DFT results

[AMSET (on HSE06's bands)] In1 Na1 Se2 in R-3m: electron mobility (μ_e) in the PD = 53.1 cm²/(V s), μ_h (photodiode) = 13.1 cm²/(V s)
[AMSET (on r2SCAN's bands)] Mg3 S4 Zn1 in Pmn2_1, wavelength: 355, thickness: 2000, diameter: 50, bias: 3, gap: HSE06, bands: semilocal: electron mobility (μ_e) in the PD = 154.6 cm²/(V s), μ_h (photodiode) = 10.0 cm²/(V s)